Computed values

An O atom (bonded to 1 In and 3 Zn; 3.95 Å from the defect) at an O vacancy holding two H (charge 0; as two H on metals; the missing O was bonded to 3 In and 1 Zn; nearest metals In at 2.0 Å, Zn at 2.3 Å, In at 2.5 Å, In at 2.5 Å and Zn at 2.6 Å) in amorphous In-Ga-Zn oxide (In:Ga:Zn = 2:1:3) was studied in r2SCAN meta-GGA (remark: not checked against measurements; a learned potential made the glass; with the core hole its sign may differ), where its O 1s XPS binding energy shift (initial-state approximation) referenced to the mean of all O sites in the defect-free film equals 0.67 eV and its O 1s BE shift (initial state only, same atom, defective minus pristine) equals 0.13 eV.

Within r2SCAN meta-GGA, an O atom (bonded to 3 Ga; to 1 In and 3 Ga without the defect; 2.74 Å from the defect) at an O vacancy (charge +2; the missing O was bonded to 3 Ga; nearest metals Ga at 2.1 Å, Ga at 2.4 Å, Ga at 3.0 Å, Ga at 3.1 Å and Ga at 3.6 Å) in amorphous In-Ga oxide (In:Ga = 1:5) (remark: not checked against measurements; a learned potential made the glass; includes a lasting rearrangement of the glass; without the cell's charged background, about 0.2 eV higher per unit of positive charge; with the core hole its sign may differ) is found to have an O 1s XPS binding energy shift (initial-state approximation) referenced to the mean of all O sites in the defect-free film of 0.36 eV and an O 1s BE shift (initial state only, same atom, defective minus pristine) of -0.05 eV.

Within r2SCAN meta-GGA, an O atom (bonded to 1 In and 4 Zn; to 1 In and 3 Zn without the defect; 3.31 Å from the defect) at an O vacancy (charge 0; the missing O was bonded to 5 Zn; nearest metals Zn at 1.7 Å, Zn at 1.8 Å, Zn at 2.0 Å, Zn at 2.1 Å and Zn at 2.5 Å) in amorphous In-Zn oxide (In:Zn = 1:2) (remark: not checked against measurements; a learned potential made the glass; it may ionize in a larger cell; with the core hole its sign may differ) is found to have an O 1s XPS binding energy shift (initial-state approximation) referenced to the mean of all O sites in the defect-free film of -0.49 eV and an O 1s BE shift (initial state only, same atom, defective minus pristine) of -0.02 eV.

Within r2SCAN meta-GGA, an O atom (bonded to 2 In and 2 Ga; 3.92 Å from the defect) at interstitial H (charge -1; as a hydroxyl; nearest metals Ga at 2.4 Å, Ga at 2.5 Å, In at 2.6 Å, In at 2.9 Å and Ga at 3.3 Å) in amorphous In-Ga-Zn-O (In:Ga:Zn = 3:2:1) (remark: not checked against measurements; a learned potential made the glass; metals trap two of the electrons, and in HSE06 such forms are almost never as stable as charge +1; without the cell's charged background, about 0.2 eV higher per unit of positive charge; with the core hole its sign may differ) is found to have an O 1s XPS binding energy shift (initial-state approximation) referenced to the mean of all O sites in the defect-free film of 0.41 eV and an O 1s BE shift (initial state only, same atom, defective minus pristine) of 0.07 eV.

Within r2SCAN meta-GGA, an O atom (bonded to 2 Ga and 1 Zn; 2.80 Å from the defect) at interstitial H (charge +1; as a hydroxyl; nearest metals Ga at 2.2 Å, Ga at 2.4 Å, Ga at 2.6 Å, Ga at 3.1 Å and Zn at 3.3 Å) in a-Ga-Zn-O (cation ratio Ga:Zn = 2:1) (remark: not checked against measurements; a learned potential made the glass; without the cell's charged background, about 0.2 eV higher per unit of positive charge; with the core hole its sign may differ) is found to have an O 1s XPS binding energy shift (initial-state approximation) referenced to the mean of all O sites in the defect-free film of 0.24 eV and an O 1s BE shift (initial state only, same atom, defective minus pristine) of -0.20 eV.

An O atom (neighbours Ga at 1.82 Å (which has 4 O), Ga at 1.83 Å (4 O), Ga at 2.18 Å (5 O); 2.43 Å from the defect) at an O vacancy (charge +2; the missing O was bonded to 3 Ga; nearest metals Ga at 1.9 Å, Ga at 2.1 Å, Ga at 2.4 Å, Ga at 3.5 Å and Ga at 3.5 Å) in Ga₂O₃ in the amorphous phase was studied in r2SCAN meta-GGA (remark: not checked against measurements; a learned potential made the glass; without the cell's charged background, about 0.2 eV higher per unit of positive charge; with the core hole its sign may differ), where its O 1s XPS binding energy shift (initial-state approximation) referenced to the mean of all O sites in the defect-free film equals 0.08 eV and its O 1s BE shift (initial state only, same atom, defective minus pristine) equals 0.85 eV.

Within r2SCAN meta-GGA, an O atom (bonded to 4 In; 3.88 Å from the defect) at interstitial H (charge +1; as a hydroxyl; nearest metals In at 2.6 Å, In at 2.6 Å, In at 2.7 Å, In at 2.7 Å and In at 2.8 Å) in amorphous In-Ga-Zn-O (In:Ga:Zn = 5:1:3) (remark: not checked against measurements; a learned potential made the glass; without the cell's charged background, about 0.2 eV higher per unit of positive charge; with the core hole its sign may differ) is found to have an O 1s XPS binding energy shift (initial-state approximation) referenced to the mean of all O sites in the defect-free film of 0.33 eV and an O 1s BE shift (initial state only, same atom, defective minus pristine) of 0.31 eV.

An O atom (bonded to 1 In, 2 Ga and 1 Zn; 2.99 Å from the defect) at interstitial H (charge +1; as a hydroxyl; nearest metals Ga at 2.4 Å, Ga at 2.6 Å, In at 2.8 Å, In at 3.1 Å and Zn at 3.3 Å) in amorphous InGaZnO4 of low density (5.24 g/cm³) was studied in r2SCAN meta-GGA (remark: not checked against measurements; a learned potential made the glass; includes a lasting rearrangement of the glass; without the cell's charged background, about 0.2 eV higher per unit of positive charge; with the core hole its sign may differ), where its O 1s XPS binding energy shift (initial-state approximation) referenced to the mean of all O sites in the defect-free film equals -0.34 eV and its O 1s BE shift (initial state only, same atom, defective minus pristine) equals 0.16 eV.

An O atom (bonded to 3 Ga; 3.14 Å from the defect) at an O vacancy (charge 0; the missing O was bonded to 3 In and 1 Ga; nearest metals Ga at 1.6 Å, In at 1.8 Å, In at 2.6 Å, In at 2.7 Å and Ga at 3.2 Å) in amorphous In-Ga-Zn-O (In:Ga:Zn = 1:4:1) was studied in r2SCAN meta-GGA (remark: not checked against measurements; a learned potential made the glass; with the core hole its sign may differ), where its O 1s XPS binding energy shift (initial-state approximation) referenced to the mean of all O sites in the defect-free film equals 0.59 eV and its O 1s BE shift (initial state only, same atom, defective minus pristine) equals 0.03 eV.

Within r2SCAN meta-GGA, an O atom (bonded to 2 In and 2 Zn; 3.24 Å from the defect) at interstitial H (charge +1; as a hydroxyl; nearest metals In at 2.6 Å, In at 2.7 Å, In at 2.7 Å, In at 3.0 Å and In at 3.1 Å) in amorphous In-Ga-Zn oxide (In:Ga:Zn = 4:1:1) (remark: not checked against measurements; a learned potential made the glass; without the cell's charged background, about 0.2 eV higher per unit of positive charge; with the core hole its sign may differ) is found to have an O 1s XPS binding energy shift (initial-state approximation) referenced to the mean of all O sites in the defect-free film of 0.36 eV and an O 1s BE shift (initial state only, same atom, defective minus pristine) of 0.40 eV.

Within r2SCAN meta-GGA, an O atom (bonded to 2 Ga and 1 Zn; 2.97 Å from the defect) at an O vacancy (charge 0; the missing O was bonded to 2 Ga and 1 Zn; nearest metals Ga at 1.6 Å, Ga at 1.8 Å, Zn at 2.5 Å, Zn at 3.0 Å and Zn at 3.4 Å) in amorphous Ga-Zn oxide (Ga:Zn = 1:5) (remark: not checked against measurements; a learned potential made the glass; with the core hole its sign may differ) is found to have an O 1s XPS binding energy shift (initial-state approximation) referenced to the mean of all O sites in the defect-free film of 0.04 eV and an O 1s BE shift (initial state only, same atom, defective minus pristine) of -0.09 eV.

Within r2SCAN meta-GGA, an O atom (neighbours Zn at 1.91 Å (which has 5 O), Zn at 1.96 Å (4 O), In at 2.12 Å (5 O); 2.52 Å from the defect) at interstitial H (charge -1; as H on metal; nearest metals Zn at 1.8 Å, In at 1.9 Å, Zn at 2.3 Å, Zn at 2.9 Å and In at 3.5 Å) in a-In-Zn-O (cation ratio In:Zn = 2:1) (remark: not checked against measurements; a learned potential made the glass; usually not the lowest form at this charge; without the cell's charged background, about 0.2 eV higher per unit of positive charge; with the core hole its sign may differ) is found to have an O 1s XPS binding energy shift (initial-state approximation) referenced to the mean of all O sites in the defect-free film of -0.35 eV and an O 1s BE shift (initial state only, same atom, defective minus pristine) of -0.61 eV.

An O atom (bonded to 2 In and 2 Zn; 3.57 Å from the defect) at an O vacancy (charge 0; the missing O was bonded to 1 In and 3 Zn; nearest metals In at 2.1 Å, Zn at 2.2 Å, Zn at 2.5 Å, Zn at 2.7 Å and Zn at 3.1 Å) in amorphous In-Zn oxide (In:Zn = 1:5) was studied in r2SCAN meta-GGA (remark: not checked against measurements; a learned potential made the glass; it may ionize in a larger cell; with the core hole its sign may differ), where its O 1s XPS binding energy shift (initial-state approximation) referenced to the mean of all O sites in the defect-free film equals 0.00 eV and its O 1s BE shift (initial state only, same atom, defective minus pristine) equals -0.12 eV.

Within r2SCAN meta-GGA, an O atom (bonded to 3 In and 1 Ga; 2.56 Å from the defect) at an O vacancy (charge 0; the missing O was bonded to 2 In and 1 Ga; nearest metals Ga at 1.7 Å, In at 1.9 Å, In at 2.4 Å, In at 3.0 Å and Ga at 3.1 Å) in a-In-Ga-O (cation ratio In:Ga = 2:1) (remark: not checked against measurements; a learned potential made the glass; with the core hole its sign may differ) is found to have an O 1s XPS binding energy shift (initial-state approximation) referenced to the mean of all O sites in the defect-free film of 0.38 eV and an O 1s BE shift (initial state only, same atom, defective minus pristine) of 0.20 eV.

An O atom (bonded to 4 In; 3.37 Å from the defect) at interstitial H (charge -1; as a hydroxyl; nearest metals In at 2.6 Å, In at 2.7 Å, In at 2.8 Å, In at 3.5 Å and In at 3.6 Å) in amorphous In2O3 was studied in r2SCAN meta-GGA (remark: not checked against measurements; a learned potential made the glass; the structure isn't a minimum in HSE06; it may ionize in a larger cell; metals trap two of the electrons, and in HSE06 such forms are almost never as stable as charge +1; includes a lasting rearrangement of the glass; without the cell's charged background, about 0.2 eV higher per unit of positive charge; with the core hole its sign may differ), where its O 1s XPS binding energy shift (initial-state approximation) referenced to the mean of all O sites in the defect-free film equals -0.13 eV and its O 1s BE shift (initial state only, same atom, defective minus pristine) equals -0.10 eV.

Within r2SCAN meta-GGA, an O atom (neighbours Ga at 1.80 Å (which has 4 O), In at 2.14 Å (6 O), In at 2.14 Å (6 O)) in amorphous In-Ga-Zn oxide (In:Ga:Zn = 2:3:1) (defect-free, quenched sample 6) (remark: not checked against measurements; a learned potential made the glass) is found to have an O 1s XPS binding energy shift (initial-state approximation) referenced to the mean of all O sites in the defect-free film of -0.30 eV.

An O atom (bonded to 2 In and 1 Ga; 3.12 Å from the defect) at an O vacancy with one H 2.6 Å away (charge -1; as H on metal; the missing O was bonded to 3 In; the metals nearest to the vacant site are In at 1.6 Å, In at 2.2 Å, In at 2.5 Å, In at 2.8 Å and Ga at 3.0 Å) in a-In-Ga-O (cation ratio In:Ga = 3:1) was studied in r2SCAN meta-GGA (remark: not checked against measurements; a learned potential made the glass; it may ionize in a larger cell; metals trap two of the electrons, and in HSE06 such forms are almost never as stable as charge +1; without the cell's charged background, about 0.2 eV higher per unit of positive charge; with the core hole its sign may differ), where its O 1s XPS binding energy shift (initial-state approximation) referenced to the mean of all O sites in the defect-free film equals 0.21 eV and its O 1s BE shift (initial state only, same atom, defective minus pristine) equals 0.22 eV.

An O atom (bonded to 3 In and 1 Zn; 2.34 Å from the defect) at an O vacancy holding two H (charge +2; as one H on metal and a hydroxyl; the missing O was bonded to 3 In; nearest metals In at 2.0 Å, In at 2.1 Å, In at 2.3 Å, Zn at 3.4 Å and In at 3.6 Å) in amorphous In-Zn oxide (In:Zn = 5:1) was studied in r2SCAN meta-GGA (remark: not checked against measurements; a learned potential made the glass; without the cell's charged background, about 0.2 eV higher per unit of positive charge; with the core hole its sign may differ), where its O 1s XPS binding energy shift (initial-state approximation) referenced to the mean of all O sites in the defect-free film equals -0.10 eV and its O 1s BE shift (initial state only, same atom, defective minus pristine) equals 0.23 eV.

An O atom (bonded to 3 In and 1 Ga; 2.67 Å from the defect) at interstitial H (charge -1; as H on metal; nearest metals Ga at 1.6 Å, Ga at 2.7 Å, Zn at 2.7 Å, Zn at 3.0 Å and Zn at 3.3 Å) in amorphous In-Ga-Zn oxide (In:Ga:Zn = 1:2:1) was studied in r2SCAN meta-GGA (remark: not checked against measurements; a learned potential made the glass; usually not the lowest form at this charge; without the cell's charged background, about 0.2 eV higher per unit of positive charge; with the core hole its sign may differ), where its O 1s XPS binding energy shift (initial-state approximation) referenced to the mean of all O sites in the defect-free film equals -0.47 eV and its O 1s BE shift (initial state only, same atom, defective minus pristine) equals -0.47 eV.

Within r2SCAN meta-GGA, an O atom (bonded to 1 In and 2 Ga; 2.92 Å from the defect) at interstitial H (charge +1; as a hydroxyl; nearest metals Ga at 2.5 Å, In at 2.6 Å, Ga at 2.7 Å, Ga at 2.8 Å and In at 3.2 Å) in a-In-Ga-O (cation ratio In:Ga = 1:2) (remark: not checked against measurements; a learned potential made the glass; without the cell's charged background, about 0.2 eV higher per unit of positive charge; with the core hole its sign may differ) is found to have an O 1s XPS binding energy shift (initial-state approximation) referenced to the mean of all O sites in the defect-free film of 0.09 eV and an O 1s BE shift (initial state only, same atom, defective minus pristine) of 0.13 eV.

An O atom (bonded to 1 In, 2 Ga and 1 Zn; 2.70 Å from the defect) at an O vacancy holding two H (charge 0; as two H on metals; the missing O was bonded to 1 Ga and 3 Zn; nearest metals Zn at 1.7 Å, Zn at 2.0 Å, Ga at 2.3 Å, Zn at 2.9 Å and Ga at 3.2 Å) in amorphous In-Ga-Zn-O (In:Ga:Zn = 1:3:2) was studied in r2SCAN meta-GGA (remark: not checked against measurements; a learned potential made the glass; with the core hole its sign may differ), where its O 1s XPS binding energy shift (initial-state approximation) referenced to the mean of all O sites in the defect-free film equals -0.04 eV and its O 1s BE shift (initial state only, same atom, defective minus pristine) equals 0.28 eV.

Within r2SCAN meta-GGA, an O atom (neighbours In at 2.08 Å (which has 5 O), In at 2.20 Å (6 O), In at 2.22 Å (5 O), In at 2.34 Å (5 O); 2.47 Å from the defect) at an O vacancy (charge +2; the missing O was bonded to 3 In and 1 Zn; nearest metals In at 2.2 Å, In at 2.4 Å, Zn at 2.7 Å, In at 2.7 Å and Zn at 2.9 Å) in amorphous In-Ga-Zn oxide (In:Ga:Zn = 3:1:1) (remark: not checked against measurements; a learned potential made the glass; without the cell's charged background, about 0.2 eV higher per unit of positive charge; with the core hole its sign may differ) is found to have an O 1s XPS binding energy shift (initial-state approximation) referenced to the mean of all O sites in the defect-free film of 0.79 eV and an O 1s BE shift (initial state only, same atom, defective minus pristine) of 0.49 eV.

An O atom (bonded to 4 Zn; 3.64 Å from the defect) at an O vacancy holding one H (charge -1; as H on metal; the missing O was bonded to 1 In, 1 Ga and 2 Zn; nearest metals Ga at 1.7 Å, Zn at 1.9 Å, Zn at 1.9 Å, In at 2.6 Å and Ga at 3.2 Å) in amorphous In-Ga-Zn oxide (In:Ga:Zn = 4:2:3) was studied in r2SCAN meta-GGA (remark: not checked against measurements; a learned potential made the glass; metals trap two of the electrons, and in HSE06 such forms are almost never as stable as charge +1; without the cell's charged background, about 0.2 eV higher per unit of positive charge; with the core hole its sign may differ), where its O 1s XPS binding energy shift (initial-state approximation) referenced to the mean of all O sites in the defect-free film equals 0.12 eV and its O 1s BE shift (initial state only, same atom, defective minus pristine) equals -0.03 eV.

Within r2SCAN meta-GGA, an O atom (bonded to 2 In and 1 Ga; 3.00 Å from the defect) at an O vacancy (charge 0; the missing O was bonded to 2 In and 2 Zn; nearest metals Zn at 1.6 Å, In at 1.9 Å, In at 2.4 Å, Zn at 2.6 Å and Ga at 3.3 Å) in amorphous In-Ga-Zn oxide (In:Ga:Zn = 1:1:2) (remark: not checked against measurements; a learned potential made the glass; with the core hole its sign may differ) is found to have an O 1s XPS binding energy shift (initial-state approximation) referenced to the mean of all O sites in the defect-free film of -0.37 eV and an O 1s BE shift (initial state only, same atom, defective minus pristine) of -0.16 eV.